Calculated properties

Within scalar-relativistic r²SCAN, an isolated pair of neutral Ru and Cs atoms (lowest electronic state found, head-on collision, by centre-of-mass energy) (remark: not checked against measurements) is found to have a distance of closest approach (at 1000 eV) of 0.718 Å and a distance of closest approach (at 3000 eV) of 0.518 Å.

Within scalar-relativistic LDA, an isolated neutral Be–Cr atom pair (collision: head-on, energy: CM frame, electronic state: lowest found) (remark: not checked against measurements) is found to have a distance of closest approach (at 1 eV) of 1.641 Å, a distance of closest approach (at 3 eV) of 1.441 Å, a distance of closest approach (at 10 eV) of 1.121 Å, a distance of closest approach (at 30 eV) of 0.883 Å, a distance of closest approach (at 100 eV) of 0.662 Å and a distance of closest approach (at 300 eV) of 0.4596 Å.

Within scalar-relativistic Hartree-Fock, an isolated neutral Ar–Ar atom pair (collision: head-on, energy: CM frame, electronic state: lowest found) (remark: the same calculation in r2SCAN missed its lab check on noble gases' repulsion below 80 eV) is found to have a distance of closest approach (at 1000 eV) of 0.4565 Å and a distance of closest approach (at 3000 eV) of 0.294 Å.

Within scalar-relativistic MP2, an isolated pair of neutral Pd and I atoms (lowest electronic state found, head-on collision, by centre-of-mass energy) (remark: not checked against measurements) is found to have a distance of closest approach (at 1 eV) of 1.951 Å, a distance of closest approach (at 3 eV) of 1.855 Å, a distance of closest approach (at 10 eV) of 1.684 Å, a distance of closest approach (at 30 eV) of 1.479 Å and a distance of closest approach (at 100 eV) of 1.222 Å.

Within scalar-relativistic MP2, an isolated pair of neutral Fe and Bi atoms (lowest electronic state found, head-on collision, by centre-of-mass energy) (remark: not checked against measurements; lacks spin-orbit coupling, which matters here) is found to have a distance of closest approach (at 1 eV) of 2.012 Å, a distance of closest approach (at 3 eV) of 1.889 Å, a distance of closest approach (at 10 eV) of 1.682 Å, a distance of closest approach (at 100 eV) of 1.155 Å and a distance of closest approach (at 300 eV) of 0.904 Å.

Within scalar-relativistic Hartree-Fock, an isolated neutral Pd–Pb atom pair (collision: head-on, energy: CM frame, electronic state: lowest found) (remark: not checked against measurements; lacks spin-orbit coupling, which matters here) is found to have a distance of closest approach (at 1 eV) of 2.182 Å, a distance of closest approach (at 3 eV) of 2.023 Å, a distance of closest approach (at 10 eV) of 1.795 Å, a distance of closest approach (at 30 eV) of 1.557 Å and a distance of closest approach (at 100 eV) of 1.277 Å.

an isolated pair of neutral He and Sb atoms (lowest electronic state found, head-on collision, by centre-of-mass energy) was studied in scalar-relativistic Hartree-Fock (remark: not checked against measurements), where its distance of closest approach (at 1 eV) equals 2.197 Å, its distance of closest approach (at 3 eV) equals 1.749 Å, its distance of closest approach (at 10 eV) equals 1.233 Å, its distance of closest approach (at 30 eV) equals 0.957 Å, its distance of closest approach (at 100 eV) equals 0.686 Å and its distance of closest approach (at 300 eV) equals 0.462 Å.

Within scalar-relativistic MP2, an isolated pair of neutral B and Hg atoms (lowest electronic state found, head-on collision, by centre-of-mass energy) (remark: not checked against measurements) is found to have a distance of closest approach (at 1000 eV) of 0.4314 Å and a distance of closest approach (at 3000 eV) of 0.2817 Å.

Within scalar-relativistic Hartree-Fock, an isolated neutral H–Re atom pair (collision: head-on, energy: CM frame, electronic state: lowest found) (remark: not checked against measurements; lacks spin-orbit coupling, which matters here) is found to have a distance of closest approach (at 1 eV) of 1.295 Å, a distance of closest approach (at 3 eV) of 1.179 Å, a distance of closest approach (at 10 eV) of 0.985 Å, a distance of closest approach (at 30 eV) of 0.773 Å and a distance of closest approach (at 100 eV) of 0.549 Å.

an isolated neutral Y–Y atom pair (collision: head-on, energy: CM frame, electronic state: lowest found) was studied in scalar-relativistic Hartree-Fock (remark: not checked against measurements), where its distance of closest approach (at 1 eV) equals 2.433 Å, its distance of closest approach (at 3 eV) equals 2.156 Å, its distance of closest approach (at 10 eV) equals 1.815 Å, its distance of closest approach (at 30 eV) equals 1.509 Å, its distance of closest approach (at 100 eV) equals 1.190 Å and its distance of closest approach (at 300 eV) equals 0.914 Å.

Within scalar-relativistic CCSD(T), an isolated neutral Ga–W atom pair (collision: head-on, energy: CM frame, electronic state: lowest found) (remark: not checked against measurements; lacks spin-orbit coupling, which matters here; less sure, as one determinant describes the pair poorly) is found to have a distance of closest approach (at 10 eV) of 1.628 Å.

Within scalar-relativistic ωB97M-V, an isolated pair of neutral N and Al atoms (lowest electronic state found, head-on collision, by centre-of-mass energy) (remark: not checked against measurements) is found to have a distance of closest approach (at 1 eV) of 1.357 Å, a distance of closest approach (at 3 eV) of 1.284 Å, a distance of closest approach (at 10 eV) of 1.143 Å, a distance of closest approach (at 30 eV) of 0.946 Å, a distance of closest approach (at 100 eV) of 0.675 Å and a distance of closest approach (at 300 eV) of 0.4726 Å.

Within scalar-relativistic LDA, an isolated neutral Kr–Sb atom pair (collision: head-on, energy: CM frame, electronic state: lowest found) (remark: not checked against measurements) is found to have a distance of closest approach (at 1000 eV) of 0.684 Å and a distance of closest approach (at 3000 eV) of 0.4801 Å.

Within scalar-relativistic LDA, an isolated neutral C–Mn atom pair (collision: head-on, energy: CM frame, electronic state: lowest found) (remark: not checked against measurements) is found to have a distance of closest approach (at 1 eV) of 1.147 Å, a distance of closest approach (at 3 eV) of 1.109 Å, a distance of closest approach (at 10 eV) of 1.014 Å, a distance of closest approach (at 30 eV) of 0.875 Å, a distance of closest approach (at 100 eV) of 0.691 Å and a distance of closest approach (at 300 eV) of 0.518 Å.

Within scalar-relativistic Hartree-Fock, an isolated neutral Li–C atom pair (collision: head-on, energy: CM frame, electronic state: lowest found) (remark: not checked against measurements) is found to have a distance of closest approach (at 1000 eV) of 0.1352 Å and a distance of closest approach (at 3000 eV) of 0.0615 Å.

an isolated pair of neutral Ne and Rh atoms (lowest electronic state found, head-on collision, by centre-of-mass energy) was studied in scalar-relativistic PBE0 (remark: not checked against measurements), where its distance of closest approach (at 1000 eV) equals 0.4814 Å and its distance of closest approach (at 3000 eV) equals 0.3153 Å.

Within scalar-relativistic LDA, an isolated neutral Mg–W atom pair (collision: head-on, energy: CM frame, electronic state: lowest found) (remark: not checked against measurements) is found to have a distance of closest approach (at 300 eV) of 0.761 Å, a distance of closest approach (at 1000 eV) of 0.540 Å and a distance of closest approach (at 3000 eV) of 0.3729 Å.

an isolated neutral Be–Ba atom pair (collision: head-on, energy: CM frame, electronic state: lowest found) was studied in scalar-relativistic r²SCAN (remark: not checked against measurements), where its distance of closest approach (at 1 eV) equals 2.087 Å, its distance of closest approach (at 3 eV) equals 1.831 Å, its distance of closest approach (at 10 eV) equals 1.479 Å, its distance of closest approach (at 30 eV) equals 1.181 Å, its distance of closest approach (at 100 eV) equals 0.855 Å and its distance of closest approach (at 300 eV) equals 0.604 Å.

Within scalar-relativistic ωB97M-V, an isolated neutral Co–Sb atom pair (collision: head-on, energy: CM frame, electronic state: lowest found) (remark: not checked against measurements) is found to have a distance of closest approach (at 1 eV) of 1.910 Å, a distance of closest approach (at 3 eV) of 1.798 Å, a distance of closest approach (at 10 eV) of 1.602 Å, a distance of closest approach (at 30 eV) of 1.372 Å, a distance of closest approach (at 100 eV) of 1.102 Å and a distance of closest approach (at 300 eV) of 0.861 Å.

Within scalar-relativistic Hartree-Fock, an isolated neutral P–Ir atom pair (collision: head-on, energy: CM frame, electronic state: lowest found) (remark: not checked against measurements; lacks spin-orbit coupling, which matters here) is found to have a distance of closest approach (at 1 eV) of 1.822 Å, a distance of closest approach (at 3 eV) of 1.695 Å, a distance of closest approach (at 10 eV) of 1.502 Å, a distance of closest approach (at 30 eV) of 1.298 Å, a distance of closest approach (at 100 eV) of 1.048 Å and a distance of closest approach (at 300 eV) of 0.818 Å.

Within scalar-relativistic LDA, an isolated neutral Fe–Ru atom pair (collision: head-on, energy: CM frame, electronic state: lowest found) (remark: not checked against measurements) is found to have a distance of closest approach (at 1000 eV) of 0.598 Å and a distance of closest approach (at 3000 eV) of 0.4206 Å.

an isolated neutral Zn–Mo atom pair (collision: head-on, energy: CM frame, electronic state: lowest found) was studied in scalar-relativistic r²SCAN (remark: not checked against measurements), where its distance of closest approach (at 1000 eV) equals 0.609 Å and its distance of closest approach (at 3000 eV) equals 0.4327 Å.

an isolated neutral Be–Os atom pair (collision: head-on, energy: CM frame, electronic state: lowest found) was studied in scalar-relativistic r²SCAN (remark: not checked against measurements; lacks spin-orbit coupling, which matters here), where its distance of closest approach (at 1 eV) equals 1.500 Å, its distance of closest approach (at 3 eV) equals 1.417 Å, its distance of closest approach (at 10 eV) equals 1.248 Å, its distance of closest approach (at 30 eV) equals 1.030 Å and its distance of closest approach (at 100 eV) equals 0.788 Å.

an isolated neutral Co–Rh atom pair (collision: head-on, energy: CM frame, electronic state: lowest found) was studied in scalar-relativistic Hartree-Fock (remark: not checked against measurements), where its distance of closest approach (at 3 eV) equals 1.916 Å, its distance of closest approach (at 10 eV) equals 1.602 Å, its distance of closest approach (at 30 eV) equals 1.312 Å, its distance of closest approach (at 100 eV) equals 1.030 Å, its distance of closest approach (at 300 eV) equals 0.808 Å and its distance of closest approach (at 1000 eV) equals 0.603 Å.